Calculated properties

Compound; Symmetry; Method; R2SCAN gap without the coupling [eV]; expt.
Ra₂MgB₆O₁₂; R3̄; DFT (r2SCAN); 5.76; -
Li₆Ti₂O₇; P1̄; DFT (r2SCAN); 3.66; -
CsGeIBr2; P4/mmm; DFT (r2SCAN); 0.40; -
CsNaLiH₃; Cmcm; DFT (r2SCAN); 3.44; -
Mg₂(BO₃)F; R3̄c; DFT (r2SCAN); 5.06; -
Cs2BrF; P4/nmm; DFT (r2SCAN); 4.88; -
CsSrNbS₄; P2₁/m; DFT (r2SCAN); 2.50; -
Ag₃TiF₇; R3m; DFT (r2SCAN); 1.96; -
LiBH₄·H₂O; P2₁/c; DFT (r2SCAN); 7.12; -
strontium magnesium fluoride; P2₁/c; DFT (r2SCAN); 7.81; -
CuHgSBr; Pbam; DFT (r2SCAN); 0.63; -
NbN₂F₅; Imm2; DFT (r2SCAN); 5.77; -
CsBiF₄; Cmcm; DFT (r2SCAN); 3.96; -
ZIS; P4̄2m; DFT (r2SCAN); 1.95; ZnIn2S4 (hexagonal, P63mc): optical gap = 2.44 eV (powder, hydrothermal flower-like particles about 1 um across, approximate value, UV-vis diffuse reflectance)
α-LiUO2(AsO4); P-1; DFT (r2SCAN); 2.68; -
RaLaCuS₃; Cmcm; DFT (r2SCAN); 1.66; -
CaSbF5; C2/c; DFT (r2SCAN); 4.88; -
C₁₃H₁₅BrO₃; P2₁; DFT (r2SCAN); 3.54; -
PbBeSiO₄; Cm; DFT (r2SCAN); 4.49; -
Y₂(CN₂)NCl; Cmmm; DFT (r2SCAN); 2.27; -
C₇H₃CdNO₄; P2₁/c; DFT (r2SCAN); 3.44; -
BiAlO₃; Pnma; DFT (r2SCAN); 2.86; -
At₂Cl; C2; DFT (r2SCAN); 1.45; -
C₄H₁₀CdN₆OS₂; P2/c; DFT (r2SCAN); 4.05; -
BaAgCuS₂; Cmme; DFT (r2SCAN); 1.39; -
CaGe2Br6; C2/m; DFT (r2SCAN); 2.80; -
ordered Rb₀.₅Na₀.₅CdBr₃; R3; DFT (r2SCAN); 2.32; -
NaLaTiO4; P4/nmm; DFT (r2SCAN); 3.02; -
KSrY(BO₃)₂; P2₁/m; DFT (r2SCAN); 4.65; -
Ra₃AsBr₃; Pm3̄m; DFT (r2SCAN); 1.27; -
calcium ferrite-type strontium indate; -; DFT (r2SCAN); 2.59; band gap = 3.6 eV (tunnel structure)
C₁₅H₁₆Cl₄S₂Sn; C2/c; DFT (r2SCAN); 1.98; -